When AlMo$_2$Sb$_3$ (space group P$\bar{4}$m2) is calculated with MACE-MPA-0 (machine-learned potential), the energy of formation is 0.04 eV/atom.
We ran SCAN on Hf$_2$OSe (space group P6$_3$/mmc) (remark: doubtful: it includes the strain energy of another functional's geometry) and found that its energy of formation is -1.61 eV/atom.
When AlBaLiSb$_2$ (space group I$\bar{4}$m2) is calculated with LAK (remark: doubtful: it includes the strain energy of another functional's geometry), the energy of formation is -0.70 eV/atom.
We ran GGA-PBEsol on ordered Ga$_{0.875}$Al$_{0.125}$ (space group Fm$\bar{3}$m) and found that its energy of formation is 0.02 eV/atom.